alpha-cristobalite SiO2 (101) surface, single silanol coverage 4.9 /nm², reaction O-Co(iPr-amd)* + N2H4 → O-Co(NHNH2)* + HiPr-amd (co-reactant's ligand exchange; following O-H* + Co(iPr-amd)2 → O-Co(iPr-amd)* + HiPr-amd; the grafted Co is bonded to one O and one OH of the surface; iPr-amd = N,N'-diisopropylacetamidinato), 1.63 nm² cell by rev-vdW-DF2//r2SCAN+rVV10 (remark: r2SCAN+rVV10 missed its lab check on barriers; the reference surface isn't in its lowest form; the reference surface relaxed to a lower form) -> forward reaction barrier from the adsorbed state 0.32 eV, transition-state energy relative to the separated reactants -0.93 eV, reverse activation energy from the adsorbed products 0.28 eV, Ea,overall incl. desorption (largest energy increase from any state to a later one) 1.61 eV